Crystal, Case, Functional, Remark, Result
"tetragonal ZrO2:Ce (P42/nmc, Ce at 37.5% of cations)", "stress-free, one quasi-random Zr20Ce12O64 cell", PBEsol, not checked against measurements, calculated electronic band gap (counting any defect levels) 2.13 eV
"O-deficient, Y-doped monoclinic ZrO2 (P21/c), 6.25% of cation sites holding Y and 1.56% of O sites empty for charge neutrality", "clamped to the polar phase's (111) plane at +1% biaxial strain, in its own lowest orientation, one quasi-random Zr30Y2O63 cell", PBEsol, not checked against measurements, calculated electronic band gap (counting any defect levels) 3.53 eV
wurtzite AlN alloyed with Ga at 33.3% of the cation sites, "stress-free, one quasi-random Al32Ga16N48 cell", HSE06 on r2SCAN+rVV10 geometries, this method missed its lab check, calculated electronic band gap (counting any defect levels) 4.75 eV
wurtzite-type AlN containing Ge at 12.5% of cation sites and charge-balancing cation vacancies at 4.17% of cation sites, "stress-free, one quasi-random Al40Ge6N48 cell, lowest unconstrained path found for polarization reversal in 48 formula units", HSE06 on r2SCAN+rVV10 geometries, -, calculated electronic band gap (at the transition state) 3.61 eV
wurtzite GaN with La on 8.33% of the cation sites, "(0001) film at -2% biaxial strain, one quasi-random Ga44La4N48 cell", HSE06 on r2SCAN+rVV10 geometries, this method missed its lab check, calculated electronic band gap (counting any defect levels) 2.87 eV
Al-doped rutile TiO2 with 2 Al replacing Ti and 1 O vacancy per 16 formula units, "lowest arrangement found, (101) film strained 50% of the way to the lattice of SnO2, space group P1", PBEsol, not checked against measurements; the rutile cell can't hold a distortion that may lower it; for one orientation of the dopants, calculated electronic band gap 2.10 eV
polar orthorhombic Hf0.5Zr0.5O2 (space group 29) with cation-site La at 6.25% and compensating O vacancies on 1.56% of the O sublattice, "(001) film at +2% biaxial strain, one quasi-random Hf15Zr15La2O63 cell", HSE06 on r2SCAN+rVV10 geometries, not checked against measurements, calculated electronic band gap (counting any defect levels) 4.93 eV
"titanium-doped ZrO2 in the polar Pca2_1 phase, Ti on 3.12% of cation sites", "stress-free, one quasi-random Zr31TiO64 cell, uniform polarization reversal with oxygen crossing the cation planes, through Pbcm", HSE06 on r2SCAN+rVV10 geometries, -, calculated electronic band gap (at the transition state) 4.82 eV
tetragonal (P42/nmc) HfO2 with N on 3.12% of the anion sites and F on 3.12% of the anion sites, "stress-free, Hf32O60N2F2 cell", HSE06, "not checked against measurements; the tetragonal cell is distorted, and is tetragonal only on average", calculated electronic band gap (counting any defect levels) 5.57 eV
"cerium-doped ZrO2 in the polar Pca2_1 phase, Ce on 12.5% of cation sites", "stress-free, one quasi-random Zr28Ce4O64 cell, uniform polarization reversal with the polar and spacer layers swapping roles", HSE06 on r2SCAN+rVV10 geometries, -, calculated electronic band gap (at the transition state) 4.02 eV
"ZrO2:Lu,Ta (6.25 and 6.25 cat%, respectively) in the monoclinic P21/c phase", "stress-free, one quasi-random Zr28Lu2Ta2O64 cell", HSE06, not checked against measurements, calculated electronic band gap (counting any defect levels) 5.14 eV
wurtzite Al0.75Sc0.25N alloyed with B at 8.33% of the cation sites, "stress-free, one quasi-random Al32Sc12B4N48 cell, uniform polarization reversal through the layered hexagonal structure", HSE06 on r2SCAN+rVV10 geometries, -, calculated electronic band gap (at the transition state) 3.00 eV
"Ti:ZrO2 in the antipolar Pbca phase, 9.38 cation% Ti", "stress-free, one quasi-random Zr29Ti3O64 cell", HSE06 on r2SCAN+rVV10 geometries, not checked against measurements, calculated electronic band gap (counting any defect levels) 4.61 eV
Mg-Hf co-doped wurtzite Al0.75Sc0.25N with 8.33% Mg and 8.33% Hf on the cation sites, "stress-free, one quasi-random Al28Sc12Hf4Mg4N48 cell", r2SCAN+rVV10, the same calculation in HSE06 missed its lab check, calculated electronic band gap (counting any defect levels) 2.78 eV
"HfO2 (polar orthorhombic, No. 29) doped with La and Ta on 3.12% and 3.12% of the cation sites respectively", "stress-free, one quasi-random Hf30LaTaO64 cell", HSE06, not checked against measurements, calculated electronic band gap (counting any defect levels) 5.38 eV
BN/Ga2Se3 heterobilayer with polar α-In2Se3-type Ga2Se3, "√7×√7 on √3×√3 cells, rotated by 11°, the polar layer strained to fit, the polar layer's dipole towards BN, which lies on its fourfold side", rev-vdW-DF2, not checked against measurements, calculated electronic band gap 0.88 eV